DFT results

Ga7AlS8 (P3m1) by r2SCAN+D3(BJ) -> direction-averaged hole mass mh (harmonic mean) 0.617 mₑ